DFT results

SCAN run on ZrTa5C4 (space group P3m1) finished: N(E) within ~0.2 eV of E_F = 0.541 states/eV per atom
r2SCAN run on Pt3PdNi4 (space group Pmm2) finished: N(E) within ~0.2 eV of E_F = 1.086 states/eV per atom, spin polarisation in the vicinity of the Fermi level = -63.05 %, largest atomic spin magnetic moment = 0.967 Bohr magnetons
PBEsol run on LuYAsSb (space group R3m) finished: N(E) within ~0.2 eV of E_F = 0.156 states/eV per atom, Fermi velocity averaged over the Fermi surface = 7.403 10⁵ m/s, Voigt–Reuss–Hill shear modulus = 46.02 GPa, Young's modulus E in the Hill approximation = 114.6 GPa, single-crystal elastic constant C11 = 129.7 GPa, single-crystal elastic constant C12 = 37.57 GPa
WC run on CuMoF6 (space group R-3) finished: N(E) within ~0.2 eV of E_F = 0.713 states/eV per atom, spin polarisation in the vicinity of the Fermi level = 100 %, largest atomic spin magnetic moment = 1.093 Bohr magnetons
vdW-DF-cx run on WMoRuNi (space group Pmm2) finished: N(E) within ~0.2 eV of E_F = 0.963 states/eV per atom, Fermi velocity averaged over the Fermi surface = 3.445 10⁵ m/s
HSE06 run on AgCu (space group P4/mmm) finished: N(E) within ~0.2 eV of E_F = 0.226 states/eV per atom, Fermi velocity averaged over the Fermi surface = 15.03 10⁵ m/s
BLYP run on Ir3Te4 (space group R-3m) finished: N(E) within ~0.2 eV of E_F = 0.952 states/eV per atom
rVV10 run on S (sulphur) (space group I4/mmm), 3 GPa finished: N(E) within ~0.2 eV of E_F = 0.333 states/eV per atom, Fermi velocity averaged over the Fermi surface = 8.609 10⁵ m/s